Calculated properties

| formula | symmetry | method | remark | result |
|---|---|---|---|---|
| Al5Ba2Cu3 | Ibam, #72 | DFT (r2SCAN) | - | colour CIELAB (L*) 77; colour CIELAB (a*) 4; colour CIELAB (b*) 2; colour CIELAB (C*) 4 |
| InO6RuSb | P42nm, #102 | DFT (r2SCAN) | - | field gradient Vzz (In) 7.01 ×10²¹ V/m²; field gradient's asymmetry (In) 0.17; quadrupole coupling size (In) 131 MHz; highest NQR line (In) 21.8 MHz; field gradient Vzz (Ru) 18.0 ×10²¹ V/m²; field gradient's asymmetry (Ru) 0.14 |
| CuO5RhSr2 | Cmc21, #36 | r2SCAN shifted to the HSE06 gap | - | refractive index at 589 nm (along a) 2.01; refractive index at 589 nm (along b) 2.41; refractive index at 589 nm (along c) 2.56 |
| Mn8Nb3Ti | Cm, #8 | DFT (r2SCAN) | - | elastic constant (C46) -1.3 GPa |
| Mn6RhRu | P4/mmm, #123 | DFT (r2SCAN) | metallic, and in good metals electrons carry most of the heat | bulk over shear modulus 1.70; longitudinal sound speed 5.30 km/s; transverse sound speed 3.04 km/s; mean sound speed 3.38 km/s; Debye temperature 417 K; minimum lattice thermal conductivity 1.1 W/(m K) |
| BiCuNiO4 | Imma | r2SCAN+U | - | states at the Fermi level 0.081 per eV per atom |
| PS4Sr | P-1, #2 | hybrid DFT (HSE06) | - | calculated least direct gap 3.44 eV; calculated band gap with spin-orbit coupling 3.07 eV |
| Co6W7 | R-3m, #166 | DFT (r2SCAN) | - | resistivity times mean free path along worst axis 25.9 ×10⁻¹⁶ Ω m² |